DFT results

Q: What does a mean-field microkinetic model on rev-vdW-DF2 (worse than guessing on published processes) give for thermal ALD of Mo on Mo(110) from Mo(C6H6)2, then NH3, then H2 (doses: 10 Pa for 2 s then 100 Pa for 10 s then 100 Pa for 10 s, with 5 s purges) (remark: this model missed its lab check; the model has no sink for the precursor's carbon, so any that stays limits growth; by-products leave only because the model's crowding weakens their binding; self-limited growth, with solid MoN favoured; may be a numerical spike)?
A: The net Mo GPC at 100 °C is 4.1 atoms/nm².